Simulation summary

## P-covered NiAl(100) surface with Al termination (atomic P adlayer), 1.0 nm² surface supercell
rev-vdW-DF2 results
surface work function at 1.0 adsorbates/nm²: 4.35 eV
mean net charge per adsorbate from Bader analysis, coverage 1.0 per nm²: -1.81 e
surface work function at 4.0 adsorbates/nm²: 4.77 eV
mean net charge per adsorbate from Bader analysis, coverage 4.0 per nm²: -1.77 e
surface work function at 6.0 adsorbates/nm²: 5.07 eV
mean net charge per adsorbate from Bader analysis, coverage 6.0 per nm²: -1.75 e

## monoclinic HfO2 (P21/c), S on O's site next to interstitial H, on the O site with 3 Hf neighbours at a mean 2.08 Å, net spin 1 μB at charge 0 and 0 μB at charge -1
HISS results
remark: one charge is never the lowest (negative U); such barriers missed their lab check, and real ones can be far lower
classical barrier for electron capture at charge state 0 (configuration-coordinate diagram): 0.17 eV
Eb (Marcus), electron capture, q = 0: 0.24 eV

## isolated In adatom at a close-packed step edge of Rh(100)
PBEsol results
E(step foot) − E(terrace): -0.423 eV

## CHCHCCHC(a) → CHCCHC(a) + CH(a) on the iridium (100) surface
rev-vdW-DF2 results
carbon–carbon distance in the transition structure (bond being broken): 2.03 Å
ν‡ (magnitude of the imaginary frequency, fixed slab): 384 cm^-1
total net Bader charge of the adsorbed species in the TS geometry: -0.76 e
ZPE(TS) − ZPE(reactant state): -0.09 eV

## cristobalite-like germanium diselenide (I-42d), interstitial silver atom (Ag_{i}), with Δμ_Ag = 0 eV relative to the elemental phase
r2SCAN+rVV10 with HSE06 band edges results
remark: a lower state may be missing; not checked against measurements
defect formation energy at the valence band maximum (q = +1): -0.95 eV
defect formation energy at the valence band maximum (q = -1): 2.64 eV
defect formation energy at the valence band maximum (q = -2): 5.02 eV
formation energy with the Fermi level at midgap: 0.23 eV

## elementary step SiH4(ad) → SiH3(ad) + H(ad) on acac-modified Mo(110) (ligand density 1.7 nm⁻²), 1.75 nm² cell, acac: acetylacetonate
harmonic transition-state theory on optB88-vdW//rev-vdW-DF2 results
remark: the same calculation in rev-vdW-DF2 missed its lab check on clean surfaces' barriers; the search may have missed a lower arrangement of the layer; no saddle, as the path falls straight to the products
base-10 logarithm of the reaction probability per incident gas molecule at 300 °C, if not blocked by the layer: 0.0

## Fe monomer on bare RuAl(110), no reaction with the surface
r2SCAN+rVV10 results
remark: this method missed its lab check; the program warned about an electronic state; the slab's magnetism may be an artefact
adsorption energy relative to the isolated gas-phase atom (positive = exothermic): 4.16 eV

## 4H-SiC(11-20), clean before adsorbing 3.7 F nm⁻², surface unit cell of 1.07 nm²
rev-vdW-DF2//r2SCAN+rVV10 results
remark: r2SCAN+rVV10 missed its lab check on level shifts
shift of the vacuum level from the unmodified surface, relative to the potential deep in the slab: 0.67 eV

## N,F-codoped polar orthorhombic Hf0.5Zr0.5O2 (Pca2_1) with N on 1.56% and F on 1.56% of the anion sites, zero stress, single Hf16Zr16O62NF SQS cell, homogeneous polarization switching with polar and spacer layers interchanged
r2SCAN+rVV10 results
remark: not checked against measurements; another path to the same state is lower
polarization switching barrier: 107.6 meV per formula unit

## freestanding (-111)-oriented monoclinic Hf0.5Zr0.5O2 (P21/c) thin film with a thickness of 6 cation layers, alternating Hf and Zr layers, bare, 1 Mg and 1 V_O per 44 Å² cell with Mg substituted for Hf, dopants in the outermost cation layer
PBEsol on r2SCAN+rVV10 geometries results
remark: the same calculation in r2SCAN+rVV10 missed its lab check
E_seg, energy with the dopant at the segregated site minus that with it at the film center: -1.625 eV per Mg

## N5 Ta4 (I4/m), Re_{i} migration
r²SCAN results
remark: not checked against measurements; a lower path may be missing
migration barrier in all three dimensions: 4.55 eV
formation energy of the highest transition state for Re migration, referenced to bulk Re: 8.33 eV

## quartz (silica) (P3221), complex of silicon-site gallium and silicon-site arsenic (Ga_{Si}–As_{Si}), most stable geometry for each charge state
HSEsol results
remark: not checked against measurements
relaxation volume ΔV_rel of the 0 charge state: 3.8 Å^3
dE_f/dε for biaxial strain in the (001) plane, tension positive, q = 0: -10 meV/%
rate of change of the formation energy with uniaxial-stress tensile strain along [100], q = 0, lowest value over orientations: -18 meV/%
rate of change of the formation energy with uniaxial-stress tensile strain along [100], q = 0, highest value over orientations: 15 meV/%

## polar orthorhombic (Pca21) Hf0.25Zr0.75O2 with Mg on 6.25% of the cation sites and compensating vacancies on 3.12% of the O sites, stress-free, Zr23Hf7Mg2O62 SQS supercell, one configuration
HSE06 results
remark: not checked against measurements
computed band gap Eg (counting any defect levels): 5.36 eV

## Sn(NMe2)4 adsorbed on Ge(100)-(2×1), with one H on each dimer atom, coverage 0.78 per nm², intact
rev-vdW-DF2//r2SCAN+rVV10 results
remark: not checked against measurements; at best metastable, as a reacted form is lower in r2SCAN+rVV10
adsorbate binding energy Eb (more negative = stronger binding): -0.61 eV

## gaseous Ti(NH2)3(NMe2), name: triamido(dimethylamido)titanium
binary-encounter-Bethe (BEB) theory on G0W0 levels//ωB97X-D3(BJ) results
remark: not checked against measurements
total electron-impact ionization cross section at 70 eV: 22.2 Å²
total electron-impact ionization cross section at 100 eV: 21.6 Å²
total electron-impact ionization cross section at 200 eV: 17.3 Å²
total electron-impact ionization cross section at 500 eV: 10.2 Å²
total electron-impact ionization cross section at 1000 eV: 6.21 Å²

## antimony telluride, Sb primary knock-on atom (PKA), tetradymite, 6 Te neighbours, 140 atoms, 0 K, r2SCAN+rVV10 lattice, kick direction [-0.49 -0.51 1 -0.26], 24° off the nearest bond, impact parameter 1.3 Å at the Te atom 2.9 Å downstream, one simulation after a 13.1 eV kick
r2SCAN molecular dynamics results
potential energy relative to the perfect crystal at 7.67 fs: 0.24 eV
potential energy relative to the perfect crystal at 10.16 fs: 0.43 eV
potential energy relative to the perfect crystal at 15.21 fs: 1.07 eV
potential energy relative to the perfect crystal at 23.13 fs: 2.99 eV
potential energy relative to the perfect crystal at 35.79 fs: 6.00 eV
potential energy relative to the perfect crystal at 52.66 fs: 4.22 eV

## outward diffusion of N at the Si-terminated hexagonal MoSi2(10-11) surface, the most weakly bound atom of an adsorbed layer of 5.6 N atoms/nm² (4 per cell), with the others left on the surface, from its most stable site 2.15 to 4.3 Å deep to that up to 2.15 Å deep
BEEF-vdW on rescaled rev-vdW-DF2 geometries results
remark: not checked against measurements; the layer reconstructs the surface, and other reconstructions may be lower; a lower route may have been missed
energy barrier for the entire pathway, neglecting zero-point vibrational energy: 0.64 eV

## Nb substitutional at the Te site of freestanding single-layer 2H-MoTe2
rev-vdW-DF2 results
remark: a lower bound, as the guest's own compounds aren't counted; not checked against measurements
E_form of the neutral defect, Mo-rich, Nb reference: bcc bulk: 3.01 eV
E_form of the neutral defect, Te-rich, Nb reference: bcc bulk: 3.27 eV

## lone Ag adatom on biaxially stretched single-layer MoS2 (1.5% tensile strain)
transition-state theory on HSE06//r2SCAN+rVV10 with r2SCAN+rVV10's prefactor results
remark: the same calculation in r2SCAN+rVV10 missed its lab check on barriers; only a scale, as the barrier is under 3 kT
jump rate per path along the easiest diffusion direction at 25 °C: 1.5e+11 s⁻¹
jump rate per path along the easiest diffusion direction at 100 °C: 2.2e+11 s⁻¹
jump rate per path along the easiest diffusion direction at 250 °C: 3.3e+11 s⁻¹
jump rate per path along the easiest diffusion direction at 400 °C: 4.1e+11 s⁻¹

## amorphous In-Zn-O with In:Zn = 1:5, Zn atom (neighbours O at 1.87, 1.89 and 1.89 Å; nearest metal Zn at 2.86 Å; 2.53 Å from the defect) at an O vacancy (charge +2; the missing O was bonded to 1 In and 3 Zn; nearest metals Zn at 2.4 Å, Zn at 2.5 Å, Zn at 2.7 Å, Zn at 3.1 Å and In at 3.1 Å)
LAK ΔSCF on r2SCAN geometries results
remark: not checked against measurements; a learned potential made the glass; includes a lasting rearrangement of the glass; without the cell's charged background, about 0.2 eV higher per unit of positive charge
core-electron binding energy shift ΔCEBE of Zn 2p from the Zn mean in the defect-free film: 0.87 eV

## reaction Co(Cp)* → Co(cyclo[CCHCHCHCH])* + H* on Co(0001)
harmonic transition-state theory on optB88-vdW//rev-vdW-DF2 results
remark: the same calculation in rev-vdW-DF2 missed its lab check on barriers; an adsorbate's ring lies on the surface, and has nearly left its metal
log10 of the reverse rate constant in s⁻¹ at 300 °C, per site at unit coverages: 6.0

## clean alpha-Al2O3 (1-102), ordered monolayer of the phosphonic acid C4H11O3P (R-PO(OH)2 → RPO3H* + H*, R = butyl, H* on a surface anion), 4.11 molecules per square nanometre, with 1 in the computational cell
rev-vdW-DF2 results
count of tail torsion angles in the gauche state: 0 per cell
average number of bonds to the surface: 2 per molecule
mean O_ads–Al_surf bond length: 1.85 Å

## beta-Si3N4 (P63/m), interstitial Rh, charge -2, spin 1/2, about C3h symmetry, nucleus: N with 3 Si at 1.73 to 1.78 Å and 1 Rh at 2.55 Å, 2.55 Å from the atom with the most spin, mean of 3 alike
r2SCAN on HSE06 geometries results
remark: this charge is never the stable one
CQ(¹⁴N): -1.65 MHz
Voronoi spin population of the atom: 0.056 electrons

## amorphous InGaZnO4, Zn atom (neighbours O at 1.98, 2.04, 2.11 and 2.14 Å; H at 1.69 Å; nearest metal In at 2.89 Å; 1.69 Å from the defect) at an O vacancy holding one H (charge -1; as H on metal; the missing O was bonded to 3 In and 1 Zn; nearest metals In at 2.1 Å, In at 2.1 Å, In at 2.4 Å, Zn at 2.4 Å and Zn at 3.0 Å)
LAK ΔSCF on r2SCAN geometries results
remark: not checked against measurements; a learned potential made the glass; it may ionize in a larger cell; metals trap two of the electrons, and in HSE06 such forms are almost never as stable as charge +1; without the cell's charged background, about 0.2 eV higher per unit of positive charge
core-electron binding energy shift ΔCEBE of Zn 2p from the Zn mean in the defect-free film: -0.11 eV

## layered hexagonal BeO doped with 4.17 cat% Mg, held flat, stress-free, Be46Mg2O48 SQS supercell, one configuration
r2SCAN+rVV10 results
Be effective coordination number: 3.0
mean Be bond length: 1.558 Å
Mg effective coordination number: 3.5
mean Mg bond length: 1.854 Å
O effective coordination number: 2.9
mean O bond length: 1.560 Å

## am-Ga2O3, O atom (bonded to 3 Ga; 2.92 Å from the defect) (the lower in shift of 2 such) at an O vacancy holding two H (charge +2; as one H on metal and a hydroxyl; the missing O was bonded to 3 Ga; nearest metals Ga at 1.8 Å, Ga at 1.9 Å, Ga at 2.3 Å, Ga at 3.0 Å and Ga at 3.7 Å)
r²SCAN results
remark: not checked against measurements; a learned potential made the glass; without the cell's charged background, about 0.2 eV higher per unit of positive charge; with the core hole its sign may differ
initial-state ΔBE(O 1s) vs. the O mean in the defect-free film: 0.45 eV
initial-state contribution to the O 1s binding energy shift, referenced to the same atom with no defect present: 0.03 eV

## wurtzite gallium nitride, complex of gallium-site scandium and gallium-site lithium (Sc_{Ga}–Li_{Ga}), net spin moment: 1 μB for charge -1, 0 μB for charge -2
r²SCAN results
remark: such barriers missed their lab check, and real ones can be far lower
classical barrier for electron capture at charge state -1 (configuration-coordinate diagram): 0.43 eV

## amorphous Al2O3 on amorphous InGaZnO4, added F atom (bonded to 1 Ga at 2.04 Å, 1 Zn at 2.19 Å and 1 In at 2.32 Å; 6.3 Å into the amorphous InGaZnO4 from the interface) at an O vacancy with added F (charge +1; 6.3 Å into the amorphous InGaZnO4 from the interface) in a stack
PBEsol ΔSCF on HSE06 geometries results
remark: atoms' shifts narrowly missed their lab check; one small model of the interface
F 1s core-electron binding energy (CEBE) relative to Ev of amorphous InGaZnO4, after one-point calibration to experiment: 683.61 eV

## amorphous In-Ga-O with In:Ga = 3:1, In atom (bonded to 6 O; 3.96 Å from the defect) at interstitial H (charge +1; as a hydroxyl; nearest metals In at 2.5 Å, In at 2.7 Å, In at 2.9 Å, In at 3.0 Å and In at 3.1 Å)
r²SCAN results
remark: such values missed their lab check, which had only other elements; a learned potential made the glass
quadrupole coupling constant C_Q of ¹¹⁵In: -143 MHz
quadrupolar asymmetry: 0.86

## amorphous In-Ga-Zn oxide (In:Ga:Zn = 1:3:6), Ga atom (bonded to 4 O; 2.93 Å from the defect) at interstitial H (charge -1; as H on metal; nearest metals Ga at 1.6 Å, Ga at 2.0 Å, Ga at 2.9 Å, In at 3.0 Å and Zn at 3.3 Å)
r²SCAN results
remark: not checked against measurements; a learned potential made the glass; usually not the lowest form at this charge; without the cell's charged background, about 0.2 eV higher per unit of positive charge; with the core hole its sign may differ
initial-state ΔBE(Ga 1s) vs. the Ga mean in the defect-free film: 0.09 eV
initial-state contribution to the Ga 1s binding energy shift, referenced to the same atom with no defect present: -0.02 eV

## amorphous In-Ga-Zn-O (In:Ga:Zn = 1:4:1), In atom (bonded to 6 O; 2.52 Å from the defect) at interstitial H (charge -1; as a hydroxyl; nearest metals Zn at 2.3 Å, Ga at 2.3 Å, In at 2.5 Å, Ga at 2.8 Å and Ga at 3.0 Å)
r²SCAN results
remark: not checked against measurements; a learned potential made the glass; metals trap two of the electrons, and in HSE06 such forms are almost never as stable as charge +1; without the cell's charged background, about 0.2 eV higher per unit of positive charge; with the core hole its sign may differ
initial-state ΔBE(In 1s) vs. the In mean in the defect-free film: 0.25 eV
initial-state contribution to the In 1s binding energy shift, referenced to the same atom with no defect present: -0.25 eV

## added carbon atom in amorphous Ta50Si20N30, in one cell, at the highest saddle of the easiest endless path, with nearby atoms Si 1.89, Si 1.90, Ta 2.12, Ta 2.17, Ta 2.34 Å away
r²SCAN results
remark: a learned potential made the glass; no mode is imaginary here, as the unstable one also moves the host
carbon vibrational wavenumber in the fixed host (lowest of three modes): 251 cm^-1
ν2 of C (fixed host, ν1 ≤ ν2 ≤ ν3): 645 cm^-1
C vib. freq. (highest of 3, fixed host): 703 cm^-1